First-principles data

| crystal | system | functional | remark | shortest cell edge in the pseudocubic setting [Å] | bpc (apc ≤ bpc ≤ cpc) [Å] | longest pseudocubic lattice constant [Å] |
|---|---|---|---|---|---|---|
| antipolar Pbca HfO2 co-doped with 6.25% Al on the cation sublattice and 3.12% F on the anion sublattice | relaxed lattice parameters and positions (zero stress), one Hf30Al2O62F2 SQS, no configurational averaging | LDA | not checked against measurements | 4.937 | 4.994 | 5.145 |
| tetragonal P42/nmc phase of Hf0.5Zr0.5O2 with La (6.25% of cation sites) and Si (3.12% of cation sites), charge-balanced by vacancies on 1.56% of the O sublattice | relaxed lattice parameters and positions (zero stress), one Zr15Hf14La2SiO63 SQS, no configurational averaging | GGA-PBEsol | not checked against measurements | 5.096 | 5.101 | 5.168 |
| monoclinic P21/c ZrO2 with 6.25% cation-site Al doping and 1.56% of O sites vacant for charge compensation | film constrained in plane to the (001) net of the polar phase, biaxially strained by -3%, own lowest-energy orientation, alloy modeled by one Zr30Al2O63 SQS | r²SCAN | not checked against measurements | 4.903 | 5.118 | 5.439 |
| monoclinic (P21/c) HfO2 with Al on 6.25% of the cation sites and P on 6.25% of the cation sites | stress-free, one quasi-random Hf28Al2P2O64 cell | LDA | not checked against measurements | 5.074 | 5.082 | 5.250 |
| monoclinic P21/c Hf0.5Zr0.5O2 with 6.25% cation-site Eu doping and 1.56% of O sites vacant for charge compensation | relaxed lattice parameters and positions (zero stress), one Hf15Zr15Eu2O63 SQS, no configurational averaging | GGA-PBEsol | not checked against measurements | 5.142 | 5.214 | 5.305 |
| tetragonal polymorph of ZrO2 (P42/nmc) with 6.25% of its cation sites taken by In and 6.25% by Nb | relaxed lattice parameters and positions (zero stress), one Zr28In2Nb2O64 SQS, no configurational averaging | HSE | not checked against measurements | 5.073 | 5.081 | 5.234 |
| monoclinic (P21/c) Hf0.5Zr0.5O2 with Zn on 3.12% of the cation sites and compensating vacancies on 1.56% of the O sites | clamped to the polar phase's (001) plane at -2% biaxial strain, in its own lowest orientation, one quasi-random Zr16Hf15ZnO63 cell | GGA-PBEsol | not checked against measurements | 4.932 | 5.131 | 5.366 |
| Gd-doped tetragonal (P42/nmc) Hf0.5Zr0.5O2 with Gd on 6.25% of cation sites and compensating vacancies on 1.56% of O sites | film constrained in plane to the (111) net of the polar phase, biaxially strained by 0%, own lowest-energy orientation, alloy modeled by one Hf15Zr15Gd2O63 SQS | LDA | not checked against measurements; the tetragonal cell is distorted, and is tetragonal only on average | 5.056 | 5.076 | 5.099 |